trigonal LaYO3(11-20) surface in P3m1, No. 156 (film thickness 3.8 Å) was studied in DFT (PBE), where its ionisation energy equals 4.32 eV.
Within DFT (PBE), trigonal SnO2(0001) surface in P3221, No. 154 (film thickness 8.3 Å) is found to have an ionisation energy of 7.34 eV. As measured, SnO2 (P42/mnm) has an ionisation energy of 8.6 eV.
A sheet of rhombohedral InGaS2 in R3m, No. 160 (2 layers thick) was studied in r²SCAN+rVV10 (remark: doubtful), where its ionisation energy equals 6.65 eV.
A (010) film of ScIn2AlN4 (thickness: approx. 8 Å, indexing: ordered cell, substitution: Sb for outermost N) was studied in PBE+rVV10L, where its ionisation energy equals 5.33 eV.
The (100) surface of stishovite (SiO2) in P42/mnm (6.3 Å film) was studied in DFT-LDA, where its ionisation energy equals 9.02 eV. Experimentally, SiO2 (amorphous) has an ionisation energy of 9.4 eV.
Within r2SCAN meta-GGA, the (100) surface of NaZnSb in P4/nmm (11.0 Å film) is found to have an ionisation energy of 3.69 eV.
Within r²SCAN+rVV10, a sheet of orthorhombic WMoSe4 in Pmmn, No. 59 (2 layers thick) is found to have an ionisation energy of 5.23 eV.
Within DFT (PBE), rhombohedral MgZnO2(11-20) surface in R3m, No. 160 (film thickness 9.8 Å) is found to have an ionisation energy of 5.53 eV.
Within DFT (PBEsol), the (010) surface of Li4SiGeO6 in Cm (9.5 Å film) is found to have an ionisation energy of 6.03 eV.
orthorhombic SnGeO4(010) surface in Cmmm, No. 65 (film thickness 6.6 Å) was studied in PBE+D3(BJ), where its ionisation energy equals 7.67 eV.
Within HSE06@PBE, a sheet of hexagonal InTe in P63/mmc, No. 194 (2 layers thick) is found to have an ionisation energy of 5.36 eV.
Within r2SCAN meta-GGA, the (10-11) surface of ilmenite-type NaNbO3 in R-3 (13.4 Å film) is found to have an ionisation energy of 6.84 eV.
Within PBE0, the (001) surface of Ca2VN3 in C2/c (5.7 Å film) is found to have an ionisation energy of 5.24 eV.
Within PBE+D3(BJ), a sheet of trigonal WSSe in P-3m1, No. 164 (2 layers thick) is found to have an ionisation energy of 4.48 eV.
A sheet of hexagonal InGaSe2 in P63mc, No. 186 (3 layers thick) was studied in PBE+D3 (remark: doubtful), where its ionisation energy equals 5.18 eV.
A sheet of BiSb5Se9 was studied in DFT (PBEsol), where its ionisation energy equals 5.47 eV.
Within rSCAN, the (11-20) surface of HgZnSeTe in R3m (6.5 Å film) is found to have an ionisation energy of 5.60 eV.
Within DFT-LDA, orthorhombic K2NaAlAs2(010) surface in Ibam, No. 72 (film thickness 15.1 Å) is found to have an ionisation energy of 2.22 eV.
Within DFT (PBE), double perovskite Sr2NiWO6(100) surface in I4/m, No. 87 (film thickness 11.2 Å) (remark: not the ground state) is found to have an ionisation energy of 4.80 eV.
Within DFT (PBEsol), a (001)-oriented surface of carobbiite (KF) (film thickness 21.3 Å) is found to have an ionisation energy of 6.06 eV. In experiments on KF (Fm-3m), the ionisation energy is 10.44 eV (photoelectric threshold).
The (11-20) surface of wurtzite BP in P63mc (11.2 Å film) was studied in PBE+D4, where its ionisation energy equals 5.54 eV.
Within DFT (PBE), rhombohedral InGaPAs(11-20) surface in R3m, No. 160 (film thickness 8.1 Å) is found to have an ionisation energy of 5.11 eV.
The (001) surface of orthorhombic LaGaO3 in Pnma (8.3 Å film) was studied in DFT (PBEsol), where its ionisation energy equals 6.03 eV.
Within DFT (PBEsol), tetragonal SiS2(110) surface in I-42d, No. 122 (film thickness 9.5 Å) is found to have an ionisation energy of 6.33 eV.
A sheet of MoSSe in P-3m1 (2 layers) was studied in r2SCAN meta-GGA, where its ionisation energy equals 4.68 eV.
Within DFT (PBE), tetragonal AgO(001) surface (film thickness 11.5 Å) is found to have an ionisation energy of 5.79 eV.
The (010) surface of YScN2 in C2/m (8.3 Å film) was studied in DFT-LDA, where its ionisation energy equals 2.81 eV.
The (001) surface of ZnP2O6 in C2/c (4.7 Å film) was studied in PW91, where its ionisation energy equals 8.10 eV.
A (100) film of ZrTiO4 (thickness ~10 Å, Se replacing the outermost O atoms) was studied in HSE06 hybrid DFT, where its ionisation energy equals 7.72 eV.
A sheet of 24H-CdI2 (2 layers thick) was studied in r²SCAN+D3(BJ), where its ionisation energy equals 6.62 eV.
monoclinic La3LuO6(010) surface in Cm, No. 8 (film thickness 5.8 Å) was studied in r²SCAN+D3(BJ) (remark: doubtful: the cell's symmetry or starting geometry may have kept it from a lower structure), where its ionisation energy equals 3.99 eV.
The (11-20) surface of Na2Li2TeSe in R3m (11.8 Å film) was studied in r²SCAN+D3(BJ), where its ionisation energy equals 4.79 eV.